First-principles data

| Formula | Case | Theory | Remark | E$_{final}$ − [E(isolated neutral passivated site) + E(H$_{2}$, gas)] [eV] |
|---|---|---|---|---|
| near-interface Ge dangling bond backed by three O, GeO$_{2}$ on Ge(001) | 3.7 Å into the amorphous GeO2 from interface 2, total charge 0, reaction: Ge-H + H′2 → Ge-H′ + HH′ | HISS | one path at one site in one model; the products have a lower arrangement; not checked against measurements | 0.26 |
| Si DB backed by three N atoms near the interface of Si$_{3}$N$_{4}$ with the polar faces of Al$_{0.25}$Ga$_{0.75}$N | 5.1 Å into the amorphous Si3N4 from interface 2, the N face, (000-1), of Al0.25Ga0.75N against Si3N4, total charge 0, reaction: Si-H + H′2 → Si-H′ + HH′ | r²SCAN | one path at one site in one model; the products have a lower arrangement; not checked against measurements | 2.17 |